First-principles data

Within rev-vdW-DF2, the surface reaction cyclo[C(C(C)(CH3))CHCHC(CH2)CHCH](a) → cyclo[C(C(C)(CH2))CHCHC(CH2)CHCH](a) + H(a) on the Ru(0001) facet is found to have a breaking C-H bond distance at the TS of 1.59 angstrom, an abs(ν_imag) at the TS, rigid slab of 975 cm^-1, a net adsorbate charge at the transition state from Bader analysis of -1.04 e and a zero-point energy correction to the forward activation energy of -0.15 eV.